First-principles data

According to DFT (PBEsol), BaO6PbRu2 in P3m1 (remark: doubtful: the cell and its end members may not have kept one structure) has a ΔH_mix relative to BaRuO3 (P63mc) and PbRuO3 (P63mc) of 6.077 meV/atom.